HSE06 gives the (100) surface of orthorhombic Al2In3P4As (Imm2) (8.1 Å slab) a mean distance to the nearest neighbour of 2.431 Å, a distance between the film's outermost nuclei of 6.691 Å and a shortest distance between two atoms of 2.336 Å.
WC predicts that a neutral vacant calcium site in orthorhombic BiCa2Na3O6 (Fddd) (24-atom supercell) has a calculated widest gap near the Fermi level of 3.396 eV and a calculated gap between filled and empty levels of 0.000 eV.
PET-OMat-S (machine-learned potential) gives Mn3Co3Si2 (R3m) (remark: without LO-TO splitting) a highest zone-center phonon of 332 cm-1.
HSE06 gives rhombohedral IrSr4O6 (R-3c) a calculated widest gap near the Fermi level of 2.335 eV, a calculated gap between filled and empty levels of 1.102 eV and a largest spin moment on one atom of 0.698 μB.